crystal & symmetry & case & functional & remark & V/N [A^3/atom] \\
\hline
Fe2Mo & P63/mmc & - & DFT (PBEsol) & doubtful & 11.7 \\
Fe$_{7}$Ni$_{2}$ & P$\bar{3}$m1 & under biaxial strain of +1.2% in the (0001) plane & rVV10 & - & 12.0 \\
TiIrGe & Pnma & - & hybrid DFT (HSE06) & - & 15.1 \\
TaTi & P4/nmm & under biaxial strain of -3% in the (100) plane & SevenNet-l3i5 (machine-learned potential) & - & 17.6 \\